Calculations on ZrRh2Cu (P4/mmm) with DFT (r2SCAN) yield a resistivity times mean free path along worst axis of 17.7 ×10⁻¹⁶ Ω m².
Calculations on La2Pd3PtAl4 (P-4m2) with DFT (r2SCAN) yield a resistivity times mean free path along worst axis of 33.5 ×10⁻¹⁶ Ω m².
Calculations on LaPt6Ga4 (P-6m2) with DFT (r2SCAN) yield a resistivity times mean free path along worst axis of 18.2 ×10⁻¹⁶ Ω m².
Calculations on BaPtIn6 (P4/mmm) with DFT (r2SCAN) yield a resistivity times mean free path along worst axis of 40.1 ×10⁻¹⁶ Ω m².
With DFT (r2SCAN), we obtain for Ni6BP2 (P-62m) a resistivity times mean free path along worst axis of 26.4 ×10⁻¹⁶ Ω m².
Calculations on VMnB (P-62m) with DFT (r2SCAN) yield a resistivity times mean free path along worst axis of 37.4 ×10⁻¹⁶ Ω m².
With DFT (r2SCAN), we obtain for Sr2Ni3ZnGe4 (P-4m2) a resistivity times mean free path along worst axis of 22.8 ×10⁻¹⁶ Ω m².
Calculations on ScTi2Ir2 (Cmcm) with DFT (r2SCAN) yield a resistivity times mean free path along worst axis of 39.5 ×10⁻¹⁶ Ω m² and a spin polarisation of current of -10 %.
Calculations on Sc4ZrP5 (Immm) with DFT (r2SCAN) yield a resistivity times mean free path along worst axis of 42.3 ×10⁻¹⁶ Ω m².
Calculations on Ca2Pt6Ge3 (P-62m) with DFT (r2SCAN) yield a resistivity times mean free path along worst axis of 26.3 ×10⁻¹⁶ Ω m².
With DFT (r2SCAN), we obtain for Ca5YPd6 (Cmmm) a resistivity times mean free path along worst axis of 23.8 ×10⁻¹⁶ Ω m².
Calculations on Y2Cd3Pb3 (Pmmm) with DFT (r2SCAN) yield a resistivity times mean free path along worst axis of 15.4 ×10⁻¹⁶ Ω m².
Calculations on CaPdAl11 (C2/m) with DFT (r2SCAN) yield a resistivity times mean free path along worst axis of 16.9 ×10⁻¹⁶ Ω m².
Calculations on NbNi6Al (P4/mmm) with DFT (r2SCAN) yield a resistivity times mean free path along worst axis of 50.2 ×10⁻¹⁶ Ω m².
Calculations on La3Si2O (C2/c) with DFT (r2SCAN) yield a resistivity times mean free path along worst axis of 62.4 ×10⁻¹⁶ Ω m².
With DFT (r2SCAN), we obtain for Sc4AuC2Bi (P-6m2) a resistivity times mean free path along worst axis of 163 ×10⁻¹⁶ Ω m² and a spin polarisation of current of 5 %.
With DFT (r2SCAN), we obtain for Mg3Ni8In (R3m) a resistivity times mean free path along worst axis of 11.0 ×10⁻¹⁶ Ω m² and a spin polarisation of current of 20 %.
Calculations on Y2NiIr3 (R-3m) with DFT (r2SCAN) yield a resistivity times mean free path along worst axis of 15.4 ×10⁻¹⁶ Ω m².
Calculations on YMg9Cu3 (C2/m) with DFT (r2SCAN) yield a resistivity times mean free path along worst axis of 15.0 ×10⁻¹⁶ Ω m².
With DFT (r2SCAN), we obtain for La8RhPt2 (C2/m) a resistivity times mean free path along worst axis of 31.6 ×10⁻¹⁶ Ω m² and a spin polarisation of current of 12 %.
With DFT (r2SCAN), we obtain for AgAu5Zn8 (I-4) a resistivity times mean free path along worst axis of 16.6 ×10⁻¹⁶ Ω m².
With r2SCAN+rVV10, we obtain for RuAuSb6 (C2/m) a resistivity times mean free path along worst axis of 48.4 ×10⁻¹⁶ Ω m².
With DFT (r2SCAN), we obtain for Rh2CuB (Cmcm) a resistivity times mean free path along worst axis of 13.8 ×10⁻¹⁶ Ω m².
With DFT (r2SCAN), we obtain for NbMo2Si6 (C222) a resistivity times mean free path along worst axis of 52.5 ×10⁻¹⁶ Ω m².